HSE06 gives Ca3Al2Si3O12 (Ia-3d) a computed least direct gap of 7.07 eV.
r2SCAN predicts that Pd3Pb3Bi4 (P4/m) (slab: large) (remark: +1.09 eV on another face) has an adsorption energy of H less that of CO by r2SCAN of 1.38 eV.